Simulation summary

[r2SCAN+SOC] orthorhombic TiTaMo2 (space group Cmcm), (001) surface, film thickness 9.0 Å: surface energy = 2.5 J/m²
[r2SCAN] rhombohedral Au4InGa2 (space group R-3m), (10-11) surface, film thickness 10.9 Å: surface energy = 0.6 J/m²
[HSE06] orthorhombic TiNb5 (space group Cmmm), (100) surface, film thickness 4.6 Å (remark: doubtful: it includes the strain energy of another functional's geometry): surface energy = 2.2 J/m²
[r2SCAN] monoclinic K2AgAuS2 (space group C2/m), (010) surface, film thickness 9.5 Å: surface energy = 0.2 J/m²
[LDA] orthorhombic Zr3CoGe2 (space group Pnma), (001) surface, film thickness 10.4 Å (remark: doubtful: it includes the strain energy of another functional's geometry): surface energy = 1.9 J/m²
[r2SCAN+rVV10] rhombohedral VGaO2 (space group R-3m), (11-20) surface, film thickness 5.5 Å: surface energy = 1.3 J/m²
[BLYP] Ga3Al2P4Sb (space group Imm2), (010) surface, 7.9 Å film (remark: doubtful: it includes the strain energy of another functional's geometry): surface energy = 0.6 J/m²
[HSE06] anti-rutile dititanium nitride, (110) surface, film thickness 3.5 Å (remark: doubtful: it includes the strain energy of another functional's geometry): surface energy = 2.6 J/m²